- Pt2Ni2CuRu3 (space group Fmmm): r2SCAN N(E) within ~0.2 eV of E_F 1.465 states/eV per atom